Bi₅Se₈ (0 0 1) surface (F-43m), 11.9 Å thick film | r2SCAN | electronic DOS in a window of about ±0.2 eV centered on the Fermi energy 0.394 states/eV per atom
Cd2ZnSSe2 (P3m1) | PBEsol | calculated largest energy gap near the Fermi level 0.550 eV | calculated E_gap (HOMO-LUMO) 0.550 eV
Sc₂S₂Se (Immm) | HSE12s | calculated minimum direct band gap 2.695 eV | mh* (harmonic average over directions) 0.349 m_0
rhombohedral LAO (R-3c), arsenic-for-oxygen substitution, 1 out of 24 | r2SCAN (remark: doubtful: it includes the strain energy of another functional's geometry) | substitution energy E_sub 10.91 eV
Ag₂CuAl₂ (R3m), neutral missing silver atom (next to 9 Ag and 3 Cu), relative to the pure elements, supercell of 35 atoms | HSE06 (remark: doubtful: it includes the strain energy of another functional's geometry) | E_form 0.91 eV
ordered Ge₂.₅Si₁.₅C₃ (P1), neutral germanium self-interstitial, 28 atoms/cell | r2SCAN | electronic DOS in a window of about ±0.4 eV centered on the Fermi energy 0.092 states/eV per atom
ZrRh₅Al₄ (1 1 0) surface (P4/mmm), 8.4 Å thick film | HISS | calculated band-gap energy 0.00 eV
WAl₅ (P6₃22) | SCAN+rVV10 | electronic DOS in a window of about ±0.4 eV centered on the Fermi energy 0.185 states/eV per atom
Ta₆NbMo (Cmmm), neutral niobium-on-molybdenum antisite defect, relative to the pure elements, supercell of 32 atoms | TM (remark: doubtful: it includes the strain energy of another functional's geometry) | E_form 0.24 eV
CaBi₂O₄ (R-3m) | rev-vdW-DF2 | E_f -1.84 eV per atom
hexagonal Fe₃Sn, silicon-for-tin substitution, x_Si = 25% | PBEsol | electronic DOS in a window of about ±0.4 eV centered on the Fermi energy 0.826 states/eV per atom | spin polarization near EF -31.62 % | total spin magnetic moment of the cell 25.43 Bohr magnetons | largest atomic spin magnetic moment 2.212 Bohr magnetons
Ag₂CdSnS₂Se₂ (Fmm2) | SevenNet-l3i5 (machine-learned potential) | VRH shear modulus G 12.69 GPa | VRH Young's modulus 34.88 GPa | Voigt-Reuss-Hill Poisson ratio ν_VRH 0.374
FeWO₄Cl (P4/nmm), two-dimensional (2D) nanosheet, 1-layer | r²SCAN+rVV10 (remark: not the ground state; doubtful) | mh* (harmonic average over directions) 4.303 m_0
Ba2Mn2Al5In (I4/mmm) | HSE06 | incompressibility 73 GPa
Ca₆Zn₅Ga (Cmmm), neutral missing calcium atom (next to 1 Ga and 7 Zn), 36 atoms/cell | GAM | electronic DOS in a window of about ±0.4 eV centered on the Fermi energy 0.642 states/eV per atom
Fe₂HfSi₂ (0 1 0) surface (Pbcm), 13.9 Å thick film | optB86b-vdW | total magnetic moment per atom 0.18 μ_B/atom
CdMnBr₄ (R-3m), iron-for-manganese substitution, 1 out of 4 | PBEsol+SOC | total spin magnetic moment of the cell 19 Bohr magnetons | largest atomic spin magnetic moment 4.413 Bohr magnetons | maximum on-site orbital magnetic moment (absolute value) 0.220 Bohr magnetons
MgRh₃B (Pm-3m) | mBEEF | electronic DOS in a window of about ±0.4 eV centered on the Fermi energy 0.682 states/eV per atom
VCr₄Al (F-43m), tungsten-for-chromium substitution, 1 out of 16 | BEEF-vdW | substitution energy E_sub 0.78 eV
Pt₅Cu₃ (R-3m), neutral missing platinum atom (site 2 of 3), 32 atoms/cell | HISS | electronic DOS in a window of about ±0.4 eV centered on the Fermi energy 0.403 states/eV per atom
Te₂O₃Cl₂ (P-1) | rev-vdW-DF2 | E_f -1.00 eV per atom
La5Ir2Sn (Fmmm), Pb substituting for Sn, 1 in 4 | r2SCAN | electronic DOS in a window of about ±0.4 eV centered on the Fermi energy 0.905 states/eV per atom
Y₄AsSe₃ (Pm-3m), phosphorus-for-selenium substitution, 1 out of 12 | N12 (remark: doubtful: it includes the strain energy of another functional's geometry) | substitution energy E_sub -0.30 eV
HfMoN2 (Pnma) | r2SCAN | volume 10.8 A^3/atom
AlB2N2P (I-4m2), (100) surface, 7.4 Å film | r2SCAN | surface energy per unit area 1.55 J m⁻²
La₄CuO₇ (C2/m), hafnium-for-lanthanum substitution (8-fold site), x_Hf = 12.5% | HSE06 | electronic DOS in a window of about ±0.4 eV centered on the Fermi energy 0.093 states/eV per atom
Sc₄InGaN₂ (P-6m2) | HISS | electronic DOS in a window of about ±0.2 eV centered on the Fermi energy 0.410 states/eV per atom
Nb₂CSb (R-3m), germanium-for-antimony substitution, 1 out of 13 | TM (remark: doubtful: it includes the strain energy of another functional's geometry) | substitution energy E_sub -0.11 eV
ordered Cd₀.₅Zn₀.₅O (0 1 0) surface (Cmc2₁), 6.3 Å thick film | PBEsol | calculated minimum direct band gap 0.361 eV
Bi3Se3O (P63/m), (0001) surface, 9.0 Å film | r²SCAN+rVV10 | electronic DOS in a window of about ±0.2 eV centered on the Fermi energy 0.259 states/eV per atom
LaAl₂C₂ (10-11) surface (P-3m1), 11.0 Å thick film | r2SCAN | mean nearest-neighbour distance 2.182 Å | geometric slab thickness excluding atomic radii 9.308 Å | shortest interatomic contact 1.993 Å
LaLu₂TaO₇ (Cmcm), tungsten-for-tantalum substitution, 1 out of 4 | r2SCAN | total spin magnetic moment of the cell 1 Bohr magnetons